Computed values

compound & space group & case & method & remark & result \\
\hline
4H-SiC & P63mc & Mg on Si's site next to P on C's site, 4H polytype, charge +2, spin 3/2, on the quasi-cubic site of C and the quasi-cubic site of Si, about C3v symmetry, nucleus: P with 3 Si at 2.17 Å and 1 Mg at 2.39 Å, part of the defect, 3.18 Å from the atom with the most spin & HSE06 & - & local spin population from Voronoi analysis 0.215 electrons; PAW-sphere s spin population of the atom 0.021 electrons; PAW-sphere p spin population of the atom 0.133 electrons; integrated d spin density inside the atomic PAW sphere 0.004 electrons \\
monoclinic HfO2 & - & complex formed by Ca substituting for Hf and Si substituting for Hf, charge -1, spin 1/2, about C1 symmetry, nucleus: Hf with 7 O at 2.02 to 2.33 Å, 3.54 Å from the atom with the most spin & r2SCAN on HSE06 geometries & this charge is never the stable one & local spin population from Voronoi analysis -0.001 electrons \\
Si & - & complex formed by a substitutional Au dopant and interstitial Mn, charge 0, spin 2, about Cs symmetry, nucleus: Si with 3 Si at 2.33 to 2.38 Å, 1 Au at 2.47 Å and 1 Mn at 2.73 Å, 2.73 Å from the atom with the most spin, mean of 2 alike & PBEsol on HSE06 geometries & sensitive to the k-mesh & local spin population from Voronoi analysis -0.021 electrons \\